Simulation summary

Within LAK on r2SCAN geometries, an O atom (bonded to 1 In and 2 Ga; 3.34 Å from the defect) at interstitial H (charge +1; as a hydroxyl; nearest metals Ga at 2.5 Å, Ga at 2.6 Å, Zn at 2.6 Å, In at 2.7 Å and Ga at 2.9 Å) in InGaZnO4 in a low-density amorphous state at 5.24 g/cm³ (remark: such values missed their lab check; a learned potential made the glass) is found to have a quadrupole coupling C_Q of ¹⁷O of 4.06 MHz.